DFT results

At the r2SCAN+D3(BJ) level, MoVO<sub>5</sub> (No. 85) shows a lattice constant a of 6.534 Å, a cell parameter along the c axis of 4.210 Å, a D<sub>calc</sub> of 4.192 g cm⁻³, a mean nearest-neighbour (NN) spacing of 1.717 Å and an average layer spacing d<sub>avg</sub> of 4.210 Å. Experiment gives it a = 6.608, c = 4.265 Å.

According to r2SCAN, a substitutional S impurity at the O site (site 2 of 2) in SiO<sub>2</sub> (No. 182) (1/24 substitution) has a ΔE<sub>sub</sub> of 4.38 eV.

According to PBEsol, VAlC<sub>2</sub> (No. 186) has a lowest optical-branch frequency at the BZ center (negative for an imaginary mode) of 116.9 cm-1.

At the PET-MAD-S 1.6 (machine-learned potential) level, the neutral Hf vacancy (6-fold site) in AlHf<sub>4</sub>N<sub>3</sub> (No. 194) (relative to the pure elements, supercell of 48 atoms) shows an energy of formation of 1.88 eV.

At the PBE+D3(BJ) level, a (0001) slab of AlInTe<sub>3</sub> (No. 148) (19.5 Å slab) shows an EA of 5.08 eV.

According to PBEsol, a substitutional B impurity at the Zn site in ZnCu<sub>2</sub>GeSe<sub>4</sub> (No. 82) (1/4 substitution) has a ΔE<sub>sub</sub> of 2.28 eV.

At the LDA+U level, a (010) slab of TiGeO<sub>4</sub> (No. 65) (12.9 Å slab) shows an EA of 6.33 eV.

According to LDA, a 2D sheet of WSSe (No. 160) (3-layer stack) (remark: doubtful) has an EA of 5.28 eV.